DFT results

Compound, Space group, System, Functional, Work function [eV]
VW2Cr3(110) surface, P4/mmm, 8.4 Å thick layer, HSE, 4.9